## Co2Fe3Ni in P-3m1, trigonal
r2SCAN+rVV10 results
largest atomic moment: 3.10 μB
magnetisation: 2.32 T
size of the spin polarisation at Fermi level: 82 %
lead of parallel spins over the best other order: 96 meV per magnetic atom